Ga4As3N (Pm-3m) by BEEF-vdW => B0 70 GPa
WCd12 (Im-3) by MACE-MPA-0 (machine-learned potential) => G_Hill 13.18 GPa, Hill-averaged Young's modulus 36.59 GPa, single-crystal elastic constant C11 69.43 GPa, single-crystal elastic constant C12 46.69 GPa, single-crystal elastic constant C44 14.55 GPa, ν (Hill average) 0.388
ordered AlP0.125As0.375Sb0.5 (C2) by DFT (PBEsol) (remark: doubtful) => direction-averaged optical dielectric constant 10.93, n∞ (orientational average) 3.305
ordered HgPb2Se0.5Te2.5 (P3m1) by WC => atomic volume 40 Å^3/atom